Simulation summary

crystal	system	functional	remark	electronic adsorption energy ΔE_ads, exothermic negative [eV]
MgCp2 adsorbed on α-cristobalite SiO2(101) with 4.9 Si-CH3 per nm²	0.61 intact molecules per nm²	HSE06-D3//r²SCAN+rVV10	not checked against measurements	-0.53
Sn(NMe2)4 adsorbed on amorphous HfO2 with 6.7 OH per nm²	coverage 0.84 per nm², intact	rev-vdW-DF2//r²SCAN+rVV10	not checked against measurements; one small patch, and a learned potential made the glass; at best metastable, as a reacted form is lower in r2SCAN+rVV10; a bond of the surface opens	-1.61